First-principles data

Calculations on a surface Ga atom (bonded to 3 As, and to C of the adsorbate; 0.3 Å below the adsorbate-free surface's top heavy atom) beside intact adsorbed MgCp2 on bare GaAs(110) (coverage 0.74 per nm²) with PBEsol ΔSCF on r2SCAN+rVV10 geometries (remark: its lab check passed, but had no case like this; partly dissociated, with a bond stretched by over 18%; its calibration, in a metal, may not carry over) yield a Ga 2p3/2 binding energy (referenced to the vacuum level of the adsorbate-free surface, calibrated to one measured line) of 1121.60 eV.

With HISS, we obtain for Ge on Si's site next to P on Si's site in beta-Si3N4 in P63/m (net spin 0 μB at charge +1 and 1 μB at charge 0) (remark: one charge is never the lowest (negative U); the carrier changes its orbital on the way; from an extrapolated curve; such barriers missed their lab check, and real ones can be far lower) a classical electron trapping barrier from configuration-coordinate potential energy curves, defect charge +1 before capture of 0.00 eV.

With DD-PBE0 on HSE06 geometries, we obtain for the point defect Fe<sub>Hf</sub> in hafnon (HfSiO<sub>4</sub>) (charge -2, spin 2, about D2d symmetry, nucleus: O with 1 Si at 1.60 Å, 1 Hf at 2.15 Å and 1 Fe at 2.16 Å, 2.16 Å from the atom with the most spin, mean of 4 alike) (remark: the sign means little, as η is near 1) an electric quadrupole interaction constant eQV_zz/h of O-17 of -2.72 MHz.

Calculations on gaseous Hf(NMe2)3(OSiH3) (name: tris(dimethylamido)(siloxo)hafnium) with ωB97M-V without VV10//ωB97X-D3(BJ) (remark: not checked against measurements) yield a static isotropic electronic polarizability α<sub>iso</sub> of 26.3 Å3.

Calculations on a loss peak (mostly the symmetric C-H stretch of CH3 bonded to Al) in the infrared difference spectrum (after less before, reacting groups only, field normal to the surface, 20 cm-1 line width) of the step Cl* + AlMe2* → AlMe2Cl (earlier: AlMe2Cl monomer dissociates at its bond to Cl) on bare Ir(111) (1.0 nm² cell) with r2SCAN+rVV10 (remark: not checked against measurements; the product may have lower forms) yield a per-cell reduction in infrared intensity I<sub>IR</sub>, from peak height as a single-line equivalent of 3.6 km/mol.

Calculations on Ti/W(110), single adatom at a close-packed step with transition-state theory on r2SCAN+rVV10 (remark: this method missed its lab check on barriers; the slab's magnetism may be an artefact) yield a step-edge diffusion hop rate per path along the lower side of the step at 25 °C of 370 s⁻¹, a step-edge diffusion hop rate per path along the lower side of the step at 100 °C of 37000 s⁻¹, a step-edge diffusion hop rate per path along the lower side of the step at 250 °C of 7.1e+06 s⁻¹ and a step-edge diffusion hop rate per path along the lower side of the step at 400 °C of 1.3e+08 s⁻¹.

With harmonic transition-state theory on RPBE//rev-vdW-DF2, we obtain for the reaction HfCp2Cl2* + SiI3* → HfCp2Cl* + SiClI3* on Si-terminated HfSi(210) (axes b < c < a) (remark: an adsorbate has partly split; only an estimate, as no saddle converged) a base-10 logarithm of the per-site forward rate constant in s⁻¹ at 200 °C and unit coverages of -5.3, a base-10 logarithm of the per-site forward rate constant in s⁻¹ at 300 °C and unit coverages of -2.1 and a base-10 logarithm of the per-site forward rate constant in s⁻¹ at 400 °C and unit coverages of 0.1.

With r2SCAN+rVV10, we obtain for planar-constrained hexagonal h-ZnO doped with Ti on 4.17% of cation sites and charge-balanced by 4.17% cation vacancies (0 GPa, Zn<sub>44</sub>Ti<sub>2</sub>O<sub>48</sub> quasirandom supercell, single configuration) (remark: the same calculation in HSE06 missed its lab check) a calculated band gap (counting any defect levels) of 1.6 eV.